Calculated properties

A neutral Ge vacancy (next to 1 Ge and 3 Si) in SiGe (Pmm2) (32-atom cell, Ge-rich) was studied in GGA-PBE, where its formation enthalpy equals 3.31 eV.
Within PET-OMAD-S (machine-learned potential), the neutral Au vacancy in Pt3Au (C2/c) (32-atom cell, Pt-rich) is found to have a formation enthalpy of 0.97 eV.
A neutral Cu vacancy in RuCuAl4 (I422) (24-atom cell, from the pure elements) was studied in MACE-MPA-0 (machine-learned potential), where its formation enthalpy equals 0.93 eV.
Within AM05, neutral antisite La on the Al sublattice in LaAlSi (I41md) (30-atom cell, from the pure elements) (remark: doubtful: it includes the strain energy of another functional's geometry) is found to have a formation enthalpy of 2.18 eV.